First-principles data

Calculations on a freestanding 1.07-nm-thick (111)-oriented thin film of cubic NiAl (Pm-3m) (thickness 13 atomic layers, two Al-terminated surfaces, plus an ordered top-side Cl adlayer, areal density 7.1 at./nm², T = 300 K, I ∥ [10-1], resolved by atomic-sphere weights) with r2SCAN yield a layer-resolved ballistic conductance fraction (layer 12 from the top, Ni plane) of 9.9 % and a layer-resolved ballistic conductance fraction (layer 13 from the top, Al plane) of 1.8 %.
Calculations on a free-standing 0.98 nm diameter [110] nanowire of TiN (Fm-3m) (24 atoms per repeat, as Ti12N12, 300 K, current along the wire, by projection on atomic spheres) with r2SCAN (remark: a lower magnetic state may have been missed; magnetic here, unlike the bulk, perhaps spuriously; very sensitive to the Fermi level) yield a ballistic conductance fraction at undercoordinated sites of 59.0 %.
Calculations on a freestanding 2.95-nm-thick (110)-oriented thin film of cubic RuAl (Pm-3m) (slab of 14 atomic layers, ordered H adlayer (7.9 atoms/nm²) on the top surface, 300 K, transport along [001], projected onto atomic spheres) with r2SCAN (remark: a slightly lower magnetic state may exist) yield a fraction of the ballistic conductance carried by layer 6 from the top (Al/Ru) of 7.6 %, a fraction of the ballistic conductance carried by layer 7 from the top (Al/Ru) of 7.3 %, a fraction of the ballistic conductance carried by layer 8 from the top (Al/Ru) of 7.0 %, a fraction of the ballistic conductance carried by layer 9 from the top (Al/Ru) of 7.6 %, a fraction of the ballistic conductance carried by layer 10 from the top (Al/Ru) of 7.4 % and a fraction of the ballistic conductance carried by layer 11 from the top (Al/Ru) of 7.3 %.
With r2SCAN, we obtain for a freestanding 0.8-nm-thick (100)-oriented thin film of tetragonal CuAl2 (I4/mcm) (8 atomic planes, both surfaces truncated at the Al plane 1.09 Å above the next Al plane, ordered array of 3.5 F adatoms per nm² on the upper surface, current in the [001] direction at 300 K, site-projected within atomic spheres) a layer-resolved ballistic conductance fraction (layer 6 from the top, Cu plane) of 21.6 %, a layer-resolved ballistic conductance fraction (layer 7 from the top, Al plane) of 9.8 % and a layer-resolved ballistic conductance fraction (layer 8 from the top, Al plane) of 8.5 %.
With r2SCAN, we obtain for a freestanding 0.78-nm-diameter nanowire oriented along the [100] direction of cubic CoSi (P2_13) (20 atoms per unit cell, composition Co10Si10, T = 300 K, transport along the wire axis, projected onto atomic spheres) (remark: magnetic here, unlike the bulk, perhaps spuriously; functionals differ widely on its moments) a ballistic conductance fraction at undercoordinated sites of 89.0 %.
With r2SCAN, we obtain for a freestanding 1.27-nm-diameter nanowire oriented along the [111] direction of cubic Al (Fm-3m) (longitudinal transport at 300 K, 55 atoms per period, from projections onto atom-centered spheres) a ballistic conductance fraction at undercoordinated sites of 65.0 %.
Calculations on a freestanding 0.61-nm-thick (111)-oriented thin film of cubic CoSi2 (Fm-3m) (6-atomic-layer slab, Si-terminated on both sides, unrelaxed spacing of 0.77 Å to the subsurface Co layer, ordered H adlayer (8.2 atoms/nm²) on the top surface, T = 300 K, transport along [10-1], projected onto atomic spheres) with r2SCAN yield a layer-resolved ballistic conductance fraction (layer 6 from the top, Si plane) of 7.8 %.
With r2SCAN, we obtain for a freestanding 4.95-nm-thick (111)-oriented thin film of cubic Cu (Fm-3m) (thickness 24 ML, temperature 300 K, current direction [10-1], resolved by atomic-sphere weights) a fraction of the ballistic conductance carried by layer 1 from the top of 4.3 %, a fraction of the ballistic conductance carried by layer 2 from the top of 4.0 %, a fraction of the ballistic conductance carried by layer 3 from the top of 4.2 %, a fraction of the ballistic conductance carried by layer 4 from the top of 4.1 %, a fraction of the ballistic conductance carried by layer 5 from the top of 4.2 % and a fraction of the ballistic conductance carried by layer 6 from the top of 4.2 %.
With PBEsol, we obtain for a freestanding 0.96-nm-diameter nanowire oriented along the [100] direction of cubic CoAl (Pm-3m) (18 atoms per unit cell, composition Al9Co9, T = 300 K, transport along the wire axis, projected onto atomic spheres) a ballistic conductance fraction at undercoordinated sites of 82.0 %.
With r2SCAN, we obtain for a free-standing 0.61 nm diameter [100] nanowire of NiSi2 (Fm-3m) (12 atoms per repeat, as Ni4Si8, 300 K, current along the wire, by projection on atomic spheres) (remark: partly reconstructed from the ideal cut; magnetic here, unlike the bulk, perhaps spuriously; another spin state competes) a ballistic conductance fraction at undercoordinated sites of 86.0 %.
Calculations on a freestanding 2.37-nm-thick (100)-oriented thin film of cubic Mo (Im-3m) (thickness 15 ML, temperature 300 K, current direction [001], resolved by atomic-sphere weights) with r2SCAN yield a fraction of the ballistic conductance carried by layer 1 from the top of 16.4 %, a fraction of the ballistic conductance carried by layer 2 from the top of 3.9 %, a fraction of the ballistic conductance carried by layer 3 from the top of 6.9 %, a fraction of the ballistic conductance carried by layer 4 from the top of 4.0 %, a fraction of the ballistic conductance carried by layer 5 from the top of 5.8 % and a fraction of the ballistic conductance carried by layer 6 from the top of 4.5 %.
Calculations on a freestanding 1.77-nm-thick (10-10)-oriented thin film of hexagonal WC (P-6m2) (asymmetric slab of 14 atomic layers, C-terminated top surface, T = 300 K, transport along [0001], projected onto atomic spheres) with r2SCAN (remark: magnetic here, unlike the bulk, perhaps spuriously; functionals differ widely on its moments; another spin state competes) yield a layer-resolved ballistic conductance fraction (layer 13 from the top, C plane) of 2.9 % and a layer-resolved ballistic conductance fraction (layer 14 from the top, W plane) of 44.1 %.